First-principles data

Compound; System; Method; Remark; Result
amorphous ternary oxide containing indium and gallium in a mole ratio of 3 to 1; "O atom (bonded to 3 In and 1 Ga; to 2 In and 1 Ga without the defect; 3.52 Å from the defect) at interstitial H (charge -1; as a hydroxyl; nearest metals In at 2.7 Å, In at 2.7 Å, In at 2.7 Å, Ga at 2.8 Å and In at 3.2 Å)"; r2SCAN meta-GGA; "not checked against measurements; a learned potential made the glass; metals trap two of the electrons, and in HSE06 such forms are almost never as stable as charge +1; includes a lasting rearrangement of the glass; without the cell's charged background, about 0.2 eV higher per unit of positive charge; with the core hole its sign may differ"; "initial-state O 1s binding-energy shift (relative to its element's mean in the defect-free film) -0.25 eV; initial-state O 1s binding-energy shift (relative to the same atom without the defect) 0.02 eV"
CCCC* + C2* formation from open-chain C6* on the Ir(211) slab; chain-C6: a chain of bare carbon atoms; harmonic transition-state theory on rev-vdW-DF2; this method missed its lab check on barriers; "log10 of the forward rate constant in s⁻¹ (200 °C) 0.6; log10 of the forward rate constant in s⁻¹ (300 °C) 2.9; log10 of the forward rate constant in s⁻¹ (400 °C) 4.5; log10 of the backward rate constant in s⁻¹ (300 °C, per site at unit coverages) -5.4"